Calculated properties

At the r²SCAN level, Pb$_2$PtO$_4$ [P4$_2$/mbc] shows an aa component of the lattice thermal conductivity tensor at 300 K (BTE with r2SCAN force constants) of 1.46 W m⁻¹ K⁻¹, a component of the lattice thermal conductivity tensor along b at 300 K (DFT-r2SCAN, BTE) of 1.91 W m⁻¹ K⁻¹, a κ$_{ph}$ ∥ c (300 K, BTE, r2SCAN) of 3.83 W m⁻¹ K⁻¹, a r2SCAN BTE mean free path Λ$_{50}$ at 50% thermal conductivity accumulation at 300 K of 22.6 nm, a lattice contribution to the thermal conductivity at 300 K (directional average, single isotope per element, r2SCAN + BTE) of 2.45 W m⁻¹ K⁻¹ and a relative weight of four-phonon processes in the scattering of heat-conducting phonons at 300 K (r2SCAN Boltzmann transport) of 13.7 %.

At the r²SCAN level, ordered ZnSe$_{0.8}$S$_{0.2}$ [R3m] shows an aa component of the lattice thermal conductivity tensor at 300 K (BTE with r2SCAN force constants) of 15.57 W m⁻¹ K⁻¹, a component of the lattice thermal conductivity tensor along b at 300 K (DFT-r2SCAN, BTE) of 15.57 W m⁻¹ K⁻¹, a κ$_{ph}$ ∥ c (300 K, BTE, r2SCAN) of 13.28 W m⁻¹ K⁻¹, a r2SCAN BTE mean free path Λ$_{50}$ at 50% thermal conductivity accumulation at 300 K of 210.4 nm, a lattice contribution to the thermal conductivity at 300 K (directional average, single isotope per element, r2SCAN + BTE) of 15.41 W m⁻¹ K⁻¹ and a relative weight of four-phonon processes in the scattering of heat-conducting phonons at 300 K (r2SCAN Boltzmann transport) of 14.3 %.